First-principles data

Task: estimate the LDA result for Pt5ZnSi (P4/mmm) (remark: doubtful).
Answer: density of states within about 0.2 eV of the Fermi level 0.634 states/eV per atom